{"formula": "GeSb2SeTe3", "sg": "#160", "case": "nanosheet, 2 layers thick", "xc": "GGA-PBE", "electron affinity χ [eV]": 4.63}
{"formula": "scheelite-type SrMoO4", "case": "(001) surface plane, 6.1-Å-thick slab", "xc": "PBE0@PBE", "electron affinity χ [eV]": 2.31}
{"formula": "cotunnite-type CaF2", "case": "(010) surface plane, 5.3-Å-thick slab", "xc": "HSE06@PBE", "electron affinity χ [eV]": 1.26}
{"formula": "MgCd2PAs", "sg": "#156", "case": "(11-20) surface plane, 6.3-Å-thick slab", "xc": "LDA", "electron affinity χ [eV]": 5.05}
{"formula": "WSeS", "sg": "C2/m", "case": "sheet, 2 layers", "xc": "r2SCAN+D3(BJ)-ATM", "electron affinity χ [eV]": 3.75}
{"formula": "Ga5As2Sb3", "sg": "Imm2", "case": "(100) surface, 4.2 Å film", "xc": "WC", "electron affinity χ [eV]": 3.69}
{"formula": "Ca2PbO4", "sg": "#55", "case": "(010) surface plane, 19.8-Å-thick slab", "xc": "PBE+D3", "electron affinity χ [eV]": 3.41}
{"formula": "hexagonal ZnS", "case": "(10-10) surface plane, 6.7-Å-thick slab", "experimental value": "ZnS (phase not stated): electron affinity = 3.82 eV (300 K)", "xc": "HSE06@PBE", "electron affinity χ [eV]": 3.39}
{"formula": "Li2GaAlO4", "sg": "#12", "case": "(010) surface plane, 4.3-Å-thick slab", "xc": "r2SCAN+rVV10", "electron affinity χ [eV]": 3.10}
{"formula": "CsNa2BO3", "sg": "Pmmn", "case": "(100) surface, 5.9 Å film", "xc": "GGA-PBE", "electron affinity χ [eV]": 1.11}
{"formula": "cubic AlAs", "case": "(110) surface plane, 12.0-Å-thick slab", "experimental value": "AlAs (F-43m): electron affinity = 3.5 eV (approximate value)", "xc": "HSE06@PBE", "electron affinity χ [eV]": 4.03}
{"formula": "ordered Na0.5Li0.5Cl", "sg": "#166", "case": "(11-20) surface plane, 5.6-Å-thick slab", "xc": "HSE06@PBE", "electron affinity χ [eV]": 1.58}